At the Boltzmann equation in r2SCAN level, Cd4 S1 Se3 (P63mc) shows a ratio of coherence conductivity κc to total lattice thermal conductivity κL at 300 K (BTE with the r2SCAN functional) of 2.81 %, a ratio of largest to smallest principal lattice thermal conductivity at 300 K from the phonon Boltzmann equation at the r²SCAN level of 1.10, a minimum principal component of κph(300 K) from the BTE at the r²SCAN level of 6.71 W/(m K), a mean relative phonon linewidth at 300 K (r2SCAN) of 2.7 % and a direction-averaged lattice contribution to the thermal conductivity at 300 K from Boltzmann transport theory at the r2SCAN level of 6.95 W/(m K).

At the HSE06 hybrid DFT level, Mn1 S2 Zn1 (P-4m2) (temperature: 300) shows a four-phonon scattering fraction for heat-carrying phonons at 300 K (BTE, HSE06) of 20.7 % and a phonon mean free path at which the normalized cumulative κL reaches 0.5 (BTE with HSE06, T = 300 K) of 273.1 nm.